DFT results

DD-r²SCAN predicts that the C-Mg pair (C<sub>Si</sub>–Mg<sub>Si</sub>) in 4H-SiC in P6<sub>3</sub>mc, hexagonal (most stable geometry for each charge state) (remark: not checked against measurements) has a minimum principal component of the elastic dipole tensor, charge state -1, Fermi level at the valence band maximum (positive for expansion) of -6.9 eV, a second-largest principal value of the elastic dipole tensor P<sub>ij</sub> at q = -1 with the Fermi level at the valence band edge (positive sign for expansion) of -2.2 eV and a largest principal value of the elastic dipole tensor in charge state -1 with the Fermi level at the VBM (positive for lattice expansion) of -0.7 eV.
r2SCAN predicts that the Nb-Y pair (Nb<sub>Hf</sub>–Y<sub>Hf</sub>) in monoclinic HfO<sub>2</sub> in P2<sub>1</sub>/c, monoclinic (most stable geometry for each charge state) (remark: the supercell may bias an open shell's anisotropy; not checked against measurements) has a minimum principal component of the elastic dipole tensor, charge state -1, Fermi level at the valence band maximum (positive for expansion) of 5.0 eV, a second-largest principal value of the elastic dipole tensor P<sub>ij</sub> at q = -1 with the Fermi level at the valence band edge (positive sign for expansion) of 7.1 eV and a largest principal value of the elastic dipole tensor in charge state -1 with the Fermi level at the VBM (positive for lattice expansion) of 10.9 eV.